Simulation summary

* NbWMoTe6 [Cm]: r2SCAN+rVV10 electronic density of states near the Fermi level (within about 0.2 eV) 0.442 states/eV per atom